DFT results

[harmonic transition-state theory on optB88-vdW//rev-vdW-DF2] elementary step SiCH3* + H* → CH4* + Si* on tetragonal WSi2(112) with Si termination (remark: the same calculation in rev-vdW-DF2 missed its lab check on barriers): log10 of the forward rate constant in s⁻¹ (200 °C, per site at unit coverages) = -11.3, log10 of the forward rate constant in s⁻¹ (300 °C, per site at unit coverages) = -7.0, log10 of the forward rate constant in s⁻¹ (400 °C, per site at unit coverages) = -3.9, log10 of the backward rate constant in s⁻¹ (300 °C, per site at unit coverages) = -5.3